Crystal & Symmetry & System & Theory & Remark & Result \\
\hline
wurtzite Al0.67Sc0.33N with Ca on 12.5% of the cation sites and compensating vacancies on 4.17% of the N sites & - & stress-free, one quasi-random Al26Sc16Ca6N46 cell & DFT-HSE06 & not checked against measurements & lattice constant a 3.384 Å; lattice constant c 4.907 Å \\
Si dangling bond (backed by two Si and one O) near the interface of SiO2 on Si(001) (model 3) & - & 0.8 Å deep in Si, measured from interface 2 & DFT-HSE06 & one site in one model; this method missed its lab check & isotropic Si-29 hyperfine coupling of the atom with the most spin (charge state 0) -477.7 MHz \\
amorphous multicomponent oxide with In, Ga and Zn cations in a mole ratio of 1:2:1 & - & In atom (neighbours O at 2.09, 2.12, 2.16, 2.18, 2.19 and 2.21 Å; nearest metal Ga at 2.92 Å; 3.28 Å from the defect) at interstitial H (charge 0; as H on metal; nearest metals Zn at 1.8 Å, Ga at 2.2 Å, In at 3.2 Å, In at 3.3 Å and Ga at 3.3 Å) & LAK on r²SCAN geometries & a learned potential made the glass; the structure isn't a minimum in HSE06; this form is never the stable one in HSE06 & net s spin on the atom (in its PAW sphere) -0.002 electrons; net p spin on the atom (in its PAW sphere) -0.002 electrons; net d spin on the atom (in its PAW sphere) 0.000 electrons \\
tetragonal LuB₂C₂ & P4/mbm & structure optimized with r2SCAN & DFT-HSE06 & - & product ρλ of resistivity and mean free path (constant mean free path, along a) 15.7 ×10⁻¹⁶ Ω m²; product ρλ of resistivity and mean free path (constant mean free path, along c) 13.6 ×10⁻¹⁶ Ω m²; product ρλ of resistivity and mean free path (constant mean free path, from the conductivity's mean over directions) 14.9 ×10⁻¹⁶ Ω m² \\